Calculated properties

clean Si(001)-(2×1) surface, reaction H2O(g) → OH* + H* (dissociative adsorption) at neighbouring atoms of two dimers in one row (bare Si and bare Si), A = 2.36 nm² per surface cell / rev-vdW-DF2//r2SCAN+rVV10 (remark: not checked against measurements; the path was followed in a higher electronic state) / energy of the product relative to the separated reactants: -2.14 eV
C2H4 adsorbed on the Ni (111) facet / detailed balance with unit sticking on rev-vdW-DF2 (remark: this method missed its lab check on binding energies) / log10(k_des/s⁻¹) at 200 °C: 5.0 / log10(k_des/s⁻¹) at 300 °C: 7.0 / log10(k_des/s⁻¹) at 400 °C: 8.3
gas-phase dissociative ionization e⁻ + MnCpF → MnF + Cp⁺ + 2 e⁻ / PBE0-D3(BJ)//ωB97X-D3(BJ) (remark: not checked against measurements) / thermochemical onset at 0 K: 11.42 eV
the aqueous equilibrium [Fe(H2O)6]³⁺ + C3H6NO3⁻ ⇌ [Fe(C3H6NO3)(H2O)4]²⁺ + 2 H2O, ligand, in any protonation state: L-serinate / r2SCAN-D4/SMD//B3LYP-D4 with 12 explicit outer waters (remark: the same calculation in ωB97M-V/SMD missed its lab check; the method's mean absolute error on like measurements is 1.9 log units) / log K for binding at 25 °C: 13.8
Ni cluster with 3 atoms on W(110), lowest-energy isomer identified, without surface reaction / RPBE (remark: the same calculation in r2SCAN+rVV10 missed its lab check) / −E_form per atom of the adsorbed cluster, relative to isolated adatoms (positive = stable): 0.13 eV / reaction energy for cluster(N) → cluster(N−1) + isolated adatom, all adsorbed: 0.23 eV / energy per atom relative to the bulk metal: -0.31 eV / per-atom atomisation energy of the adsorbed cluster into gas-phase atoms, leaving the clean slab: 4.44 eV
surface reaction Mo(OH)Cl4_ads → MoCl4_ads + OH_ads over Mo(110) / harmonic transition-state theory on optB88-vdW//rev-vdW-DF2 (remark: the same calculation in rev-vdW-DF2 missed its lab check on barriers) / log₁₀ of the forward rate constant kf (s⁻¹) at 200 °C: 10.3 / log₁₀ of the forward rate constant kf (s⁻¹) at 300 °C: 10.8 / log₁₀ of the forward rate constant kf (s⁻¹) at 400 °C: 11.2 / log10 of the reverse reaction rate per site in s⁻¹ at unit coverages and 300 °C: 1.3
hydroxylated monoclinic ZrO2(-111), with 4.5 bridging OH per nm², reaction O-H* + MoO2Cl2 → O-MoO2Cl* + HCl at a full inhibitor layer of acetylacetone (enol) (bound by Hacac + OH* → C5H7O2* + H2O; 3.0 per nm²), 1.33 nm² cell, gas at 10 Pa / transition-state theory on HSE06-D3(BJ)//r2SCAN+rVV10 (remark: not checked against measurements; with estimated vibrations) / base-10 logarithm of the per-site net rate in s⁻¹ at 250 °C, assuming no competing reactions: -4.8 / base-10 logarithm of the per-site net rate in s⁻¹ at 400 °C, assuming no competing reactions: -4.0 / base-10 logarithm of the per-site net rate in s⁻¹ at 550 °C, assuming no competing reactions: -3.5
aqueous C6H5O7³⁻, singlet, protonated at alcohol O; ligand, in any protonation state: citrate / B3LYP-D4/C-PCM with no outer waters / highest harmonic vibrational frequency: 3556 1/cm
a shorted capacitor of tetragonal (P4mm) BaTiO3 (001) between Cr(001) electrodes, 16 cation planes thick, ending in TiO2 below and BaO above, bcc Cr strained to fit the film, single domain, polarized away from the top interface, at the interface that the polarization points toward / r2SCAN+rVV10 (remark: not checked against measurements; an interface reacted) / interfacial O–Cr contact density (O in the film, Cr in the electrode): 12.7 per nm² / length of the shortest contact between oxygen in the film and chromium in the electrode: 1.88 Å / avg. contact length, film O to electrode Cr: 1.88 Å / interfacial Ti–Cr contact density (Ti in the film, Cr in the electrode): 31.8 per nm² / length of the shortest contact between titanium in the film and chromium in the electrode: 2.68 Å / avg. contact length, film Ti to electrode Cr: 2.76 Å
C4H6O6 in water, singlet, protonated at alcohol O ×2 and carboxyl O ×2; ligand, in any protonation state: L-tartrate / B3LYP-D4/C-PCM with no outer waters / r(O–H) for the most positive H: 0.977 Å / zero-point vibrational energy (ZPVE): 299.2 kJ/mol
gaseous Ga(triaz)3, triaz: 1,3-diisopropyltriazenido / PBE0-D3(BJ) / shortest center-to-ligand Ga-N distance: 2.043 Å / longest Ga–N distance from central atom to ligand: 2.095 Å / IAO atomic charge at the Ga center: 0.65 e / q(Ga) of the central atom from Bader analysis: 1.81 e
amorphous InGaZnO_x (In/Ga/Zn molar ratio 10/1/1), O atom (bonded to 3 In and 1 Ga at 2.06 to 2.27 Å), sample 3, generated by quenching, no defect introduced / r²SCAN (remark: such values missed their lab check; a learned potential made the glass) / ¹⁷O NMR quadrupolar coupling parameter C_Q: -2.63 MHz / asymmetry ηQ of the quadrupole coupling tensor: 0.83